First-principles data

According to HSE06, interstitial Cl in monoclinic ZrO2 [P21/c] (with the pure elements as reservoirs) (remark: a lower state may be missing; not checked against measurements) has a defect formation energy at mid-gap of 3.83 eV, a stable charge state q at midgap EF of -1 e, a defect formation energy at the valence band maximum (q = +3) of -0.16 eV, a defect formation energy at the valence band maximum (q = +1) of 2.55 eV and a defect formation energy at the valence band maximum (q = -1) of 6.46 eV.
At the r²SCAN+rVV10 level, the etch step (*O)SiF3 + NH3(g) → *OH + SiF3(NH2)(g) (NH3 breaking the last Si-O back bond; once the site has reacted with 2 HF) on amorphous SiO2 with a surface OH density of 4.1 nm⁻² (initial d(Si-F) = 1.56, 1.57, 1.57 Å and d(Si-O) = 1.60 Å at the reacting Si, 1.60 Å bond broken, cell area 1.45 nm²) (remark: one patch of a glass that a learned potential made; one site of one small amorphous model; the surface is metastable, as it has a lower form) shows a computed band gap of the thin slab before the reaction step, including surface states of 6.43 eV, a computed thin-slab bandgap (transition state, surface states included) of 5.55 eV and a computed electronic gap of the thin product slab (surface states included, no gas-phase products present) of 6.46 eV.
According to r2SCAN, a Zn atom (bonded to 4 O; 3.79 Å from the defect) at an O vacancy holding two H (charge 0; as two H on metals; the missing O was bonded to 4 In; nearest metals In at 2.1 Å, In at 2.2 Å, In at 2.2 Å, In at 2.3 Å and Zn at 3.5 Å) in amorphous ternary oxide containing indium and zinc in a mole ratio of 1 to 1 (remark: not checked against measurements; a learned potential made the glass; with the core hole its sign may differ) has a Zn 1s binding energy shift in the initial-state approximation, relative to the Zn mean in the pristine film of -0.10 eV and a ΔEB(Zn 1s, initial state) with respect to the same site in the defect-free cell of -0.32 eV.
At the transition-state theory on r²SCAN+rVV10 level, the reaction [C4H9S]* + MoCl5 → Cl* + [C4H9S]MoCl4 at a full inhibitor layer of butanethiol (bound by BuSH → C4H9S* + H*; 5.1 per nm²) on bare TiSi2(001) in the C54 phase (1.57 nm² surface unit cell, gas-phase pressure of 10 Pa) (remark: not checked against measurements; each molecule is taken to wait as the bound ion; from a constrained structure, not a true saddle; other bonds change too; the adsorbed precursor is ionized, so this holds only at about one per cell; the slab has a lower form; with estimated vibrations) shows a log10 of the net turnover frequency in s⁻¹ at 250 °C, neglecting competing reactions of -1.3, a log10 of the net turnover frequency in s⁻¹ at 400 °C, neglecting competing reactions of -0.3 and a log10 of the net turnover frequency in s⁻¹ at 550 °C, neglecting competing reactions of -0.7.
At the PBEsol (partly with r²SCAN force constants) + T-matrix and Boltzmann transport level, a Se substitutional on N in β-silicon nitride (N 2c site on the threefold axis, +1 charge state, free-carrier scattering neglected, defect concentration 1 × 10²⁰ cm⁻³, directionally averaged) (remark: the same calculation in r2SCAN missed its lab check on dopants that give free carriers; this method makes the pure crystal's conductivity far too high) shows a LTC at 300 K with the defect modelled solely by its mass difference ΔM of 91.6 W/m-K.
According to ωB97M-V//ωB97X-D3(BJ), gaseous LaCl3(SMe2) (name: trichloro(dimethyl sulfide)lanthanum) has a contribution of lanthanum 5d atomic orbitals to the molecular orbital holding the excess electron in the relaxed anion of 50 %, a contribution of lanthanum 6s atomic orbitals to the molecular orbital holding the excess electron in the relaxed anion of 29 %, a fraction of the relaxed anion's excess-electron orbital outside the occupied free-atom shells of 14 % and a r_rms of the extra electron's orbital in the relaxed anion of 2.4 angstrom.
According to BEEF-vdW on rev-vdW-DF2 geometries, an ordered monolayer of the phosphonic acid C11H23O3P (R-PO(OH)2 → RPO3H* + ½ H2, R = undec-10-enyl) on unmodified cobalt (0001) (surface density 3.17 molecules per nm², 1 in each cell) (remark: not checked against measurements) has a SAM formation energy per molecule vs the unfunctionalized surface and gas-phase precursor (negative if exothermic) of -1.77 eV and a work function of the bare surface of 5.13 eV.
According to LDA, α-PbO2-type TiO2 with 1 Mg for Ti and 1 W for Ti in 8 formula units (lowest arrangement found, stress-free) (remark: the same calculation in r2SCAN+rVV10 missed its lab check; these methods wrongly put other TiO2 phases below rutile; the α-PbO2-type cell's phonons weren't tested) has an energy with the rutile phase taken as zero of -29.5 meV per formula unit.
At the HSE06 on r²SCAN geometries level, an O atom (bonded to 3 In; 3.28 Å from the defect) at an O vacancy holding two H (charge +2; as one H on metal and a hydroxyl; the missing O was bonded to 3 In and 1 Zn; nearest metals Zn at 1.9 Å, In at 2.0 Å, In at 2.3 Å, In at 2.9 Å and Zn at 3.7 Å) in In-Ga-Zn oxide (amorphous, 1:1:2 metal atomic ratio) (remark: such values missed their lab check; a learned potential made the glass) shows a ¹⁷O quadrupole coupling constant (C_Q) of 3.36 MHz.
According to LDA on r²SCAN geometries, glide on (0001) with slip vector 1/3[1-100] in indium nitride (InN) [P63mc, no. 186] (glide set, 3% compressive strain normal to the slip plane, including the work done against the constant normal stress) (remark: not checked against measurements) has an unstable SFE with out-of-plane relaxation only of 1685 mJ/m² and a generalized stacking fault energy (GSFE) at the end of the slip path, relaxed only normal to the fault plane of 97.5 mJ/m².
According to HSE06 (relaxed in HSE06), H interstitial in amorphous In-Ga-O (In:Ga = 1:5) (structure 8, 180 atoms per cell, EF = EC, μ = ½E(H2)) (remark: a learned potential made the glass; not checked against measurements) has a formation energy of the most favorable site in the +1 charge state of -0.52 eV, a formation energy at the most stable site in charge state -1 (hydride only at charge -1) of 0.39 eV and a minimum E_form over sites (q = -1, hydroxyl next to 2 trapped electrons) of -0.31 eV.
At the PBE0-D3(BJ)//ωB97X-D3(BJ) level, the gas-phase ion-pair formation e⁻ + TaEtCl2 → TaCl2⁻ + C2H5⁺ + e⁻ (remark: not checked against measurements; a ground state's spin is unsure) shows a thermodynamic energy threshold E_thr at 0 K of 9.64 eV.
According to r²SCAN+rVV10 on rev-vdW-DF2 geometries, an ordered monolayer of the carboxylic acid C3H6O2 (R-COOH → RCOO* + ½ H2, R = ethyl) on bare Cu(111) (remark: this kind of calculation missed its lab check) has a molecular areal density of lowest energy per molecule (candidates 3.64, 4.55 and 5.21) of 4.55 molecules/nm².
At the r²SCAN+rVV10 level, SiHMe3 adsorbed on bare monoclinic HfO2(-111) (non-dissociative adsorption, θ = 0.76 nm⁻²) shows a min. d(H–Hf), adsorbate H to surface Hf of 2.16 angstrom, a largest change in Si-H bond length on adsorption of 0.022 angstrom and a largest change in Si-C bond length on adsorption of -0.014 angstrom.
At the ωB97M(2)//PBE0-D3(BJ) level, the gas-phase reaction TaCl4(OCH2CF3) → TaCl4 + OCH2CF3 (remark: not checked against measurements) shows a bond dissociation enthalpy at 298 K of 393.2 kJ/mol.
According to PBEsol, a Zn substitutional on Si in 3C-silicon carbide [F-43m, no. 216] (in the q = -2 charge state) has a separation between the zinc atom and each of its 4 nearest carbon atoms of 2.02 angstrom and a spring constant along the Zn–C axis for each of the 4 nearest C atoms of 6.4 eV/Å².
At the RPBE on rescaled rev-vdW-DF2 geometries level, one Sb atom filling a single Al vacancy 4.9 Å beneath the Al/Sc-terminated (111) facet of Al3Sc (remark: the same calculation in rev-vdW-DF2 missed its lab check on pure metals) shows a substitutional incorporation energy (Sb source: gaseous SbH3 minus 3/2 H2, Al sink: crystalline Al) of -0.49 eV.
At the HSE06 level, N on O's site in amorphous In-Ga oxide (In:Ga = 3:1) (at an O site originally bonded to In at 2.13 Å, In at 2.21 Å, In at 2.31 Å, In at 2.64 Å) (remark: a learned potential made the glass; not checked against measurements, and a related check on crystals missed; one site in one model) shows a ΔE_rxn of O vacancy filling (½N2 reference, charge 0 → -1, EF = EC, negative when favored) of 0.94 eV and a ΔE_rxn of O vacancy filling (½N2 reference, charge +2 → -1, EF = EC, negative when favored) of 2.16 eV.
At the r²SCAN + a wind-force scattering model level, the jump of one host Si atom into a neighboring Si vacancy in ZrSi [Cmcm] (3.76 Å jump with fractional vector 0, 0, -1) (remark: this method missed its lab check; its sign is often wrong in transition metals) shows an electron-wind coefficient K = Z*_wind ρ for current along the jump (negative for a push along the electron flow) of 209 μΩ cm.
According to B2GP-PLYP-D3(BJ)//ωB97X-D3(BJ), the gas-phase dissociative ionization e⁻ + Zr(OtBu) → Zr + OtBu⁺ (rearranged) + 2 e⁻ (remark: not checked against measurements; spin-contaminated; an atom's spin-orbit lowering may be too small) has a thermodynamic energy threshold E_thr at 0 K of 10.82 eV.
At the ωB97M-V//ωB97X-D3(BJ) level, the gas-phase dissociation AlHMe⁻ → AlH + CH3⁻ (remark: not checked against measurements) shows an energy of dissociation at 0 K of 2.76 eV.
According to rev-vdW-DF2 with spin-orbit coupling, a 4-layer stack of BN in Ab Bc Cb Ba stacking (stacking notation starts at the bottom, capitals mark anions) (remark: not checked against measurements) has a site-averaged electrostatic potential difference φ_2 − φ_1 (layers indexed bottom to top) of 160.8 mV, a site-averaged electrostatic potential difference φ_3 − φ_2 (layers indexed bottom to top) of 6.6 mV and a site-averaged electrostatic potential difference φ_4 − φ_3 (layers indexed bottom to top) of 105.0 mV.
According to r2SCAN, a suspended (100)-oriented film, 0.62 nm in thickness, of gold (Au) [Fm-3m, no. 225] (thickness of 3 atomic planes) has a g(EF), electronic density of states per atom at the Fermi level of 0.295 states/(eV atom).
At the scalar-relativistic PBE0 level, a single gas-phase pair of neutral Si and Au atoms (most stable electronic state found, E = 0 for the dissociated atoms) (remark: not checked against measurements) shows an interatomic potential energy U(r) at r = 1.2 Å of 48.85 eV, an interatomic potential energy U(r) at r = 1.3 Å of 29.96 eV, an interatomic potential energy U(r) at r = 1.4 Å of 17.88 eV, an interatomic potential energy U(r) at r = 1.5 Å of 10.05 eV, an interatomic potential energy U(r) at r = 1.6 Å of 4.956 eV and an interatomic potential energy U(r) at r = 1.8 Å of -0.436 eV.